DFT results

With DFT-r2SCAN, we obtain for t-ZrO$_2$ (P42/nmc) (in-plane lattice fixed to the polar phase's (111) plane at -2% biaxial strain, most stable orientation of this phase) (remark: the same calculation in r2SCAN+rVV10 missed its lab check) a mean static permittivity (at fixed strain) of 49.0, a static permittivity normal to the film (at fixed strain, with its fourfold axis at about 55° to the film's normal) of 67.0, a lowest principal static permittivity (at fixed strain) of 17.5, a middle principal static permittivity (at fixed strain) of 42.3 and a highest principal static permittivity (at fixed strain) of 87.1.